Simulation summary

Compound	Case	Theory	Remark	Result
the gas-phase reaction WCl5(NEt2) → WCl5 + NEt2	-	a collision-limit estimate on ωB97M-V//PBE0-D3(BJ)	not checked against measurements; unsure, as CCSD(T) disagrees; spin-orbit coupling is treated only roughly	log10 of an upper bound on the high-pressure rate constant in s⁻¹ (200 °C) 0.7; log10 of an upper bound on the high-pressure rate constant in s⁻¹ (300 °C) 4.0; log10 of an upper bound on the high-pressure rate constant in s⁻¹ (400 °C) 6.4
otherwise hydrogen-terminated Ge(110) surface	band of the Ge-H stretch of GeH bonded to three Ge (2 modes per cell) at the reacting site after the step PH3(g) → PH2* + H* (at two bonded surface atoms (bare Ge and bare Ge)), 1.4 nm² cell	r²SCAN+rVV10	the product may have lower forms	harmonic wavenumber (intensity-weighted mean) 2047 cm-1; anharmonic wavenumber (Morse estimate) 1966 cm-1; harmonic wavenumber with D in place of H 1457 cm-1
amorphous oxide of In and Ga in the atomic ratio 2:1	Ga atom (bonded to 4 O; 3.02 Å from the defect) at interstitial H (charge +1; as a hydroxyl; nearest metals Ga at 2.4 Å, In at 2.7 Å, Ga at 2.8 Å, Ga at 3.0 Å and In at 3.2 Å)	LAK on r²SCAN geometries	such values missed their lab check; a learned potential made the glass	quadrupole coupling C_Q of ⁷¹Ga 10.3 MHz
heavily tantalum-doped β-Ga₂O₃ (C2/m) with dopants occupying 8.33% of the gallium sites (3.2×10²¹ atoms/cm³)	periodic array of neutral dopants, site beside 6 O, at the undoped r2SCAN lattice, no spin-orbit coupling	LAK on r²SCAN geometries	not checked against measurements; dopant states pin the Fermi level, so the carrier count is an estimate	mean energy of the lowest majority-spin Ta d level in the conduction band (above the valence band edge) 3.75 eV; bottom of the lowest majority-spin Ta d level in the conduction band (above the valence band edge) 3.44 eV; top of the lowest majority-spin Ta d level in the conduction band (above the valence band edge) 3.93 eV; filling of the lowest majority-spin Ta d level in the conduction band 100 %; share on Ta of the lowest majority-spin Ta d level in the conduction band 76 %
interstitial H in amorphous In-Ga-Zn oxide (In:Ga:Zn = 3:2:1)	174-atom sample no. 8, Fermi level at the conduction band minimum, against ½H2	HSE06	a learned potential made the glass; not checked against measurements; includes a lasting rearrangement of the glass	formation energy at the most stable site (charge -1, as a hydroxyl beside two trapped electrons) 0.12 eV
Cl at the Σ19(331)[1-10] STGB in fcc Cu	one solute atom per 1.11 nm²	r2SCAN	not checked against measurements	free-surface segregation energy from a substitutional site in bulk Cu (negative if bound) (solute at its most stable site on either fracture surface) -4.10 eV
the 180° domain wall on (010) in polar orthorhombic (Pca21) HfO2	with the tetragonal pattern reversed and the polar layers in register, which is locally Pbca, strained across the polar axis by +1.5% along a and 0% along b	PBEsol	not checked against measurements	wall energy -16.2 mJ/m²; barrier for the whole wall to move one step (with oxygen staying in its cation tetrahedron) 640.8 mJ/m²; change in polarization across the wall (with oxygen staying in its cation tetrahedron) 102.9 μC/cm²
gaseous Mo(NtBu)2(OH)2	name: bis(tert-butylimido)dihydroxomolybdenum	binary-encounter-Bethe (BEB) theory on Hartree-Fock orbitals with an ωB97M-V threshold	not checked against measurements; Hartree-Fock's electronic state may differ from DFT's	total electron-impact ionization cross section at 10 eV 0.221 Å²; total electron-impact ionization cross section at 12 eV 0.873 Å²; total electron-impact ionization cross section at 15 eV 2.88 Å²; total electron-impact ionization cross section at 20 eV 9.41 Å²; total electron-impact ionization cross section at 30 eV 19.7 Å²; total electron-impact ionization cross section at 50 eV 28.9 Å²
bare tungsten(110)	reaction MoO2Cl2 → MoO2Cl* + Cl* at a full inhibitor layer of aniline (bound by aniline → C6H6N* + ½ H2; 2.0 per nm²), less one molecule per cell,, 1.48 nm² cell	r²SCAN+rVV10	not checked against measurements	reaction energy (from the separated reactants to the adsorbed products) -5.47 eV
one Rh atom on free-standing monolayer h-BN with a single B vacancy whose 3 rim atoms are replaced by O	at its deepest site	r²SCAN+rVV10	-	distance from the sheet's mid-plane 1.95 Å; Bader charge of Rh 0.13 e; Hirshfeld moment of Rh 0.96 μB; net spin moment 1 μB; shortest Rh-N distance 2.11 Å; shortest Rh-B distance 2.28 Å
the reaction CCN* → C2* + N* on Ir(111)	-	harmonic transition-state theory on r²SCAN+rVV10//rev-vdW-DF2	the same calculation in rev-vdW-DF2 missed its lab check on barriers	log10 of the forward rate constant in s⁻¹ (200 °C) -12.5; log10 of the forward rate constant in s⁻¹ (300 °C) -8.2; log10 of the forward rate constant in s⁻¹ (400 °C) -5.1; log10 of the backward rate constant in s⁻¹ (300 °C, per site at unit coverages) -4.4
free pair of neutral titanium and lanthanum atoms	lowest electronic state found, head-on collision, by centre-of-mass energy	scalar-relativistic r²SCAN	not checked against measurements	distance of closest approach (at 300 eV) 0.858 Å; distance of closest approach (at 1000 eV) 0.610 Å; distance of closest approach (at 3000 eV) 0.4337 Å
the reaction AlHBr* → AlH* + Br* on Al-terminated γ-TiAl(110)	-	rev-vdW-DF2	this method missed its lab check	activation barrier from the adsorbed reactant 0.19 eV
a free-standing (112) film of 8 cation layers cut from tetragonal (P42/nmc) ZrO2	indexed on a 3.6 × 3.6 × 5.2 Å cell, with 3 HF taken up on each face per 37 Å² cell	LDA on r²SCAN+rVV10 geometries	not checked against measurements	energy of the crystal that it was cut from relative to the bulk monoclinic (P21/c) phase 54.7 meV per cation
m-Ni₄B₃	r2SCAN structure, axes b < a < c	LAK + Boltzmann transport with a constant relaxation time	the same calculation in r2SCAN missed its lab check on Hall coefficients for a constant mean free path; a component's sign depends on the scattering that is assumed	ordinary weak-field Hall coefficient at 295 K (negative if electron-like) (averaged over directions) 0.486 ×10⁻¹⁰ m³/C
gaseous HNEt2	name: diethylamine	r²SCAN-D4//ωB97X-D3(BJ)	this method's mean absolute error is over its lab check's limit	vertical ionization energy 8.43 eV